* (110) Sr2RuH6 surface (space group Fm-3m), 10.6 Å thick film: DFT (PBEsol) EA 2.05 eV
* α-LiGaO2: HSE06 hybrid DFT theoretical VBM–CBM gap 5.83 eV; vs expt.: LiGaO2 (Pna21): band gap = 5.2 eV
* (110) ScRuIn surface (space group I4mm), 4.7 Å thick film: PET-OMat-S (machine-learned potential) surface energy σ 1.20 J m⁻²
* LuFe4Al8 (space group I4/mmm), neutral Fe vacancy, 26-atom cell: DFT (PBEsol) density of states within about 0.4 eV of the Fermi energy 0.588 states/eV per atom, spin polarization near the Fermi level -17.93 %, total spin moment m_s of the cell 7.322 μB, largest local magnetic moment (spin contribution) 1.578 μB